DFT results

Formula; Space group; Case; Functional; Remark; Magnetization M [μB/atom]
NiMnCr4Se8; F-43m; -; r2SCAN; doubtful; 1.07
CaCoF₆; R-3m; at the lattice parameters of BaCoF₆; HSE06; -; 0.62
Co₃Ni; Pm-3m; P = 3 GPa; PBEsol; -; 1.38
dicesium hexachloroplutonate; P-3m1; (11-20)-plane biaxial strain: +0.8%; PBEsol; -; 0.44
Ba2LaRuO6; R-3; +2% uniaxial strain along [0001]; B1WC; not the ground state; 0.30
Er2In2S; R-3m; -; HSE06; -; 0.85
L12 TiCo₃; Pm-3m; (111)-plane biaxial strain: -2.4%; LDA; -; 0.00
In₂MnZnF₆; Fm-3m; (110)-plane biaxial strain: +2%; LDA+U; -; 0.50